Simulation summary

Calculations on a vacuum-separated ZrO₂ (011) slab containing 8 cation planes and constructed from the nonpolar orthorhombic structure (space group Pbcn) (H₂O adsorbed on both surfaces at 3 per 38 Å² each, indexed to lattice parameters 5.0, 5.6 and 5.2 Å) with r2SCAN+rVV10 (remark: not checked against measurements; the Pbcn crystal isn't quite a minimum) yield a surface stress along the 5.03 Å cell edge (tensile positive) of 1.38 N/m, a surface stress perpendicular to the 5.03 Å cell edge (tensile positive) of 3.87 N/m and an unsigned shear surface stress along the cell's 5.03 Å side of 0.31 N/m.